Compound  Symmetry  System  Functional  Remark  Result
α-Al2O3  R-3c  interstitial Pd, in the lowest form on its migration path  DFT (PBEsol)  not checked against measurements  relaxation volume (charge 0) 18.4 Å³
monoclinic gallium(III) oxide  -  defect pair of C at the O position and C at the O position (C(O)–C(O)), ground-state configuration in each charge state  HSE06 hybrid DFT  not checked against measurements  relaxation volume (charge +1, Fermi level at the valence band top) 7.0 Å³; relaxation volume (charge +1, Fermi level at the conduction band bottom) 14.4 Å³